Task: estimate the PBEsol0 result for Ag substituting for Li in ferroelectric LiNbO3 (space group R3c) (1 in 8).
Answer: calculated maximum bandgap in the neighbourhood of the Fermi energy 4.609 eV and calculated highest occupied to lowest unoccupied eigenvalue gap 4.609 eV
As measured, undoped LiNbO3 (R3c) has an optical gap of 3.8 eV (single crystal, approximate, absorption edge at 330 nm).

Q: What does DFT (PBEsol) give for the Ti<sub>2</sub>TaNi<sub>2</sub>Al<sub>5</sub> (101) surface (space group P4/mbm) (film thickness 7.1 Å)?
A: The DOS within ~0.2 eV of E<sub>F</sub> is 0.851 states/eV per atom.

Task: estimate the MACE-MPA-0 (machine-learned potential) result for W<sub>2</sub>CoNi (space group C2/m).
Answer: E<sub>f</sub> 0.25 eV per atom

Task: estimate the DFT (PBEsol) result for the Rh<sub>2</sub>NiAl<sub>4</sub> (10-11) surface (space group R-3m) (film thickness 14.1 Å).
Answer: DOS within ~0.2 eV of E<sub>F</sub> 0.352 states/eV per atom

Task: estimate the DFT (PBEsol) result for a neutral O interstitial in In6ReO12 (space group R-3) (38-atom cell).
Answer: DOS within ~0.4 eV of E<sub>F</sub> 0.002 states/eV per atom, net magnetic moment of the simulation cell (spin only) 0.000 Bohr magnetons and highest spin magnetic moment among all atomic sites 0.000 Bohr magnetons

Task: estimate the HISS result for titanium-site tin (site 2 of 2) in D024 TiPt<sub>3</sub> (space group P6<sub>3</sub>/mmc) (1/8 substitution) (remark: doubtful: the average over energy may be far from the value at the Fermi level itself, and can even change the other way).
Answer: DOS within ~0.4 eV of E<sub>F</sub> 0.234 states/eV per atom

Q: What does DFT (PBEsol) give for a (001) slab of MgCu<sub>4</sub>P<sub>2</sub> (roughly 9 angstroms thick, using the ordered phase's crystallographic axes, outermost magnesium atoms replaced by cadmium)?
A: The work function is 4.76 eV.

Task: estimate the DFT (PBEsol) result for gallium-site indium in BaGaAl (space group P4/nmm) (1/8 substitution).
Answer: substitution energy 0.25 eV

Task: estimate the DFT (PBEsol) result for the ordered In<sub>0.8</sub>Al<sub>0.2</sub>As (100) surface (space group I-4) (film thickness 19.0 Å).
Answer: surface energy 0.81 J m-2

Q: What does hybrid DFT (HSE06) give for the La<sub>3</sub>Ru<sub>2</sub>Cu<sub>4</sub> (010) surface (space group C2/m) (film thickness 8.4 Å)?
A: The work function is 3.20 eV.

Q: What does optPBE-vdW give for the (100) surface of Ni6GeTe2 (space group I4mm) (3.7 Å film)?
A: The DOS within ~0.2 eV of E<sub>F</sub> is 1.137 states/eV per atom.

Q: What does DFT (r2SCAN) give for a neutral vacancy on the zirconium sublattice in ZrTa<sub>2</sub>C<sub>3</sub> (space group Immm) (30-atom simulation cell)?
A: The DOS within ~0.4 eV of E<sub>F</sub> is 0.235 states/eV per atom.

Task: estimate the MS-PBEl result for B2 CoAl.
Answer: DOS within ~0.4 eV of E<sub>F</sub> 0.434 states/eV per atom

Task: estimate the DFT (r2SCAN) result for Sr<sub>2</sub>LaMg<sub>3</sub>Pd<sub>6</sub>Hg<sub>3</sub> (space group F222).
Answer: DOS within ~0.4 eV of E<sub>F</sub> 0.402 states/eV per atom and ΔH<sub>mix</sub> relative to SrMgPd<sub>2</sub>Hg (I-4m2) and LaMgPd<sub>2</sub>Hg (I-4m2) 4.365 meV atom⁻¹

Task: estimate the AM05 result for Li substituting for Zn in La3Zn2Ga (space group P4/mmm) (1 in 8).
Answer: DOS within ~0.4 eV of E<sub>F</sub> 0.939 states/eV per atom

Task: estimate the MACE-MPA-0 (machine-learned potential) result for monoclinic LaY₃LuP₅ (space group Cm, #8).
Answer: K<sub>0</sub> 87 GPa

Task: estimate the hybrid DFT (HSE06) result for ordered Ge<sub>0.5</sub>Sn<sub>0.5</sub>Se<sub>0.25</sub>Te<sub>0.75</sub> (space group P4mm).
Answer: calculated energy band gap 0.59 eV

Q: What does DFT (r2SCAN) give for barium-site cesium in BaCu<sub>2</sub>O<sub>2</sub> (space group I4<sub>1</sub>/amd) (1/6 substitution)?
A: The net magnetic moment of the simulation cell (spin only) is 1.003 Bohr magnetons and the highest spin magnetic moment among all atomic sites is 0.136 Bohr magnetons.

Q: What does DFT (PBEsol) give for the Fe<sub>2</sub>Ni<sub>3</sub>Cu (110) surface (space group P4/mmm) (film thickness 10.5 Å)?
A: The DOS within ~0.2 eV of E<sub>F</sub> is 0.866 states/eV per atom, the spin polarization near the Fermi level is -62.30 % and the highest spin magnetic moment among all atomic sites is 2.969 Bohr magnetons.

Q: What does DD-RSH-CAM give for a neutral Sn vacancy in Ca6Sn2O (space group Fm-3m) (36-atom cell) (remark: doubtful)?
A: The calculated maximum bandgap in the neighbourhood of the Fermi energy is 0.254 eV and the net magnetic moment of the simulation cell (spin only) is 2 Bohr magnetons.

Q: What does hybrid DFT (HSE06) give for a neutral vacancy on the sulfur sublattice in a sheet of Nb<sub>2</sub>CSSe (35-atom simulation cell) (remark: doubtful)?
A: The work function is 5.19 eV.

Q: What does r2SCAN+SOC give for the BaSr<sub>2</sub>Zn (110) surface (space group P4mm) (film thickness 11.4 Å) (remark: doubtful)?
A: The DOS within ~0.2 eV of E<sub>F</sub> is 1.233 states/eV per atom.

Task: estimate the hybrid DFT (HSE06) result for Mg substituting for Zn in LaZnNiGe2 (space group I-4m2) (1 in 5).
Answer: substitution energy 0.12 eV

Task: estimate the rev-vdW-DF2 result for AlSiS3 (space group P-31m).
Answer: V/N 19.5 Å³ per atom

Task: estimate the vdW-DF result for a neutral O vacancy (next to 5 Sc and 1 Zr) in Sc3ZrO (space group Cm) (30-atom cell, from the pure elements) (remark: doubtful: it includes the strain energy of another functional's geometry).
Answer: E<sub>form</sub> 6.20 eV

Q: What does DFT-LDA give for a sheet of MnTe2 (space group P-3m1) (3 layers)?
A: The DOS within ~0.2 eV of E<sub>F</sub> is 0.690 states/eV per atom, the spin polarization near the Fermi level is -49.31 %, the highest spin magnetic moment among all atomic sites is 2.470 Bohr magnetons, the magnetocrystalline anisotropy energy per unit film area (positive for an easy axis) is 3.919 mJ/m² and the orbital magnetic moment μ<sub>L</sub> of the most magnetic species is 0.071 Bohr magnetons.

Task: estimate the hybrid DFT (HSE06) result for magnesium-site cadmium (site 2 of 2) in Mg<sub>4</sub>ScSe<sub>5</sub> (space group I4/mmm) (1/20 substitution) (remark: doubtful: it includes the strain energy of another functional's geometry).
Answer: substitution energy 1.56 eV

Task: estimate the r2SCAN+SOC result for Pb substituting for Si in Nb5Si3 (space group P63/mcm) (1 in 12) (remark: doubtful: it includes the strain energy of another functional's geometry).
Answer: substitution energy 2.76 eV

Task: estimate the DFT (r2SCAN) result for WMo<sub>2</sub>C<sub>3</sub> (space group P-62m).
Answer: unit-cell edge length a 5.042 Å and lattice parameter c 2.825 Å

Q: What does r2SCAN+SOC give for BaPt<sub>2</sub>CuGa<sub>4</sub> (space group R-3m) (remark: doubtful: it includes the strain energy of another functional's geometry)?
A: The E<sub>f</sub> is -0.55 eV per atom.

Q: What does hybrid DFT (HSE06) give for BaSr<sub>2</sub>Fe<sub>3</sub>O<sub>9</sub> (space group P-3m1)?
A: The net spin moment is 0.80 Bohr magnetons per atom.

Q: What does hybrid DFT (HSE06) give for the Mo<sub>3</sub>InS<sub>3</sub> (0001) surface (space group P6<sub>3</sub>/m) (film thickness 8.8 Å)?
A: The calculated energy band gap is 0.00 eV.